Compound; Case; Functional; Bond order (Wiberg) of the Si–C linkage to the departing fragment; IAO partial charge of the central Si [e]; net atomic charge of the leaving C from IAO population analysis [e]
the second transition state in the aqueous cleavage of the Si-C bond of Si(OH)3-CH3 (a cluster model of a low-k organosilicate) by OH⁻; "no further explicit waters, etchant at 1 mol/L, associative path; at this point: Si-C breaks and H transfer"; ωB97M-V/SMD//B3LYP-D4; 0.17; 1.90; -1.07
the intermediate in the aqueous oxidation of the Si-C bond of Si(OSiH3)2(OH)-CH3 (a cluster model of a low-k organosilicate) by HO2⁻; "3 further explicit waters, etchant at 1 mol/L, multistep oxidation; at this point: adduct"; ωB97M-V/SMD//B3LYP-D4; 0.76; 1.76; -0.91